Calculations on a Ge(Ga)-F(i) pair in wurtzite GaN (charge +1, spin 1/2, about C1 symmetry, nucleus: Ga with 4 N at 1.94 to 1.96 Å, 1.95 Å from the atom with the most spin) with HSE06 (remark: this charge is never the stable one; the isotropic part lacks core polarization) yield a ⁶⁹Ga isotropic hyperfine coupling of -72.0 MHz and a ⁶⁹Ga anisotropic hyperfine parameter b (A∥ = a + 2b) of -1.82 MHz.